Computed values

Task: estimate the r2SCAN result for YbBPO$_{5}$ (P3$_{2}$21).
Answer: effective mass of electrons 0.48 m₀

Q: What does r²SCAN+rVV10 give for K$_{3}$I$_{2}$Br (P$\bar{3}$m1)?
A: The effective mass of electrons is 0.37 m₀.

Task: estimate the r2SCAN result for Sr$_{3}$Cu$_{3}$P$_{4}$O$_{16}$ (C2/c).
Answer: effective mass of electrons 28.00 m₀

Q: What does r²SCAN+rVV10 give for OsAgCl$_{5}$ (C2/c)?
A: The effective mass of electrons is 13.00 m₀.